Crystal & Symmetry & System & Theory & Remark & Result \\
\hline
corundum (Al2O3) & - & Zr_Al–N_O center, charge +1, spin 1/2, about C1 symmetry, nucleus: O with 4 Al at 1.87 to 2.00 Å, 2.73 Å from the atom with the most spin & PBEsol on HSE06 geometries & - & ¹⁷O A_iso -3.38 MHz; A_dip(¹⁷O) (A∥ = A_iso + 2A_dip) -4.77 MHz; oxygen-17 quadrupole coupling constant (QCC) 2.01 MHz; ∫(ρ↑ − ρ↓) dV over the atom's Voronoi cell 0.028 electrons \\
monoclinic ZrO2 & P21/c & Ti on Zr's site, charge -1, spin 1/2, about C1 symmetry, nucleus: O with 3 Zr at 2.13 to 2.23 Å and 1 Ti at 2.18 Å, 2.18 Å from the atom with the most spin & PBEsol on HSE06 geometries & - & ¹⁷O A_iso 2.04 MHz; A_dip(¹⁷O) (A∥ = A_iso + 2A_dip) -2.52 MHz; ∫(ρ↑ − ρ↓) dV over the atom's Voronoi cell 0.019 electrons \\
HfZrO4 & Pc, no. 7 & H_i–Al_Hf center, polar orthorhombic phase, Hf and Zr in alternate (001) planes, charge +1, spin 1/2, about C1 symmetry, nucleus: O with 1 H at 0.98 Å, 1 Al at 1.94 Å, 1 Zr at 2.43 Å and 1 Hf at 2.59 Å, 2.48 Å from the atom with the most spin & PBEsol on HSE06 geometries & a lower, rearranged state exists & ¹⁷O A_iso -15.7 MHz; A_dip(¹⁷O) (A∥ = A_iso + 2A_dip) -15.5 MHz; oxygen-17 quadrupole coupling constant (QCC) -4.08 MHz; ∫(ρ↑ − ρ↓) dV over the atom's Voronoi cell 0.088 electrons \\
zircon-type HfSiO4 & - & Vac_O–La_Hf center, charge 0, spin 1/2, about Cs symmetry, nucleus: O with 1 Si at 1.61 Å and 2 Hf at 2.21 to 2.25 Å, 1.61 Å from the atom with the most spin & r2SCAN on HSE06 geometries & this charge is never the stable one; in a test radical the isotropic part was over 25% off the all-electron value & ¹⁷O A_iso -61.5 MHz; A_dip(¹⁷O) (A∥ = A_iso + 2A_dip) -14.5 MHz \\
tetragonal SrTiO3 & - & Tc_Ti, charge 0, spin 3/2, about C1 symmetry, nucleus: O with 2 Ti at 1.90 to 2.01 Å and 2 Sr at 2.67 to 2.70 Å, 4.3 Å from the atom with the most spin, mean of 4 alike & DD-PBE0 on HSE06 geometries & some of the distortion may be the host's own & ¹⁷O A_iso -0.17 MHz; A_dip(¹⁷O) (A∥ = A_iso + 2A_dip) -0.35 MHz; oxygen-17 quadrupole coupling constant (QCC) -0.96 MHz; ∫(ρ↑ − ρ↓) dV over the atom's Voronoi cell 0.005 electrons \\
zincblende GaAs & - & O_As–Be_Ga center, charge -1, spin 1/2, about Cs symmetry, nucleus: O with 1 Be at 1.62 Å and 2 Ga at 2.02 Å, part of the defect, 3.08 Å from the atom with the most spin & DD-PBE0 on HSE06 geometries & this charge is never the stable one & ¹⁷O A_iso -109 MHz; A_dip(¹⁷O) (A∥ = A_iso + 2A_dip) -7.32 MHz; oxygen-17 quadrupole coupling constant (QCC) 5.69 MHz; ∫(ρ↑ − ρ↓) dV over the atom's Voronoi cell 0.080 electrons \\
beta-Ga2O3 & C2/m & Hf on Ga's site next to a vacancy of Ga, charge -1, spin 1/2, on the Ga site with 4 O at a mean 1.84 Å and the Ga site with 4 O at a mean 1.84 Å, about Cs symmetry, nucleus: O with 3 Ga at 1.86 to 2.04 Å, 2.73 Å from the atom with the most spin, mean of 2 alike & PBEsol on HSE06 geometries & this charge is never the stable one & ¹⁷O A_iso -1.04 MHz; A_dip(¹⁷O) (A∥ = A_iso + 2A_dip) -7.38 MHz; oxygen-17 quadrupole coupling constant (QCC) -2.37 MHz; ∫(ρ↑ − ρ↓) dV over the atom's Voronoi cell 0.043 electrons \\
rocksalt MgO & - & B_Mg–B_Mg center, charge +1, spin 1/2, about C2 symmetry, nucleus: O with 6 Mg at 2.01 to 2.15 Å, 4.04 Å from the atom with the most spin, mean of 2 alike & DD-PBE0 on HSE06 geometries & this charge is never the stable one & ¹⁷O A_iso -1.22 MHz; A_dip(¹⁷O) (A∥ = A_iso + 2A_dip) -0.35 MHz; oxygen-17 quadrupole coupling constant (QCC) -0.33 MHz; ∫(ρ↑ − ρ↓) dV over the atom's Voronoi cell 0.002 electrons \\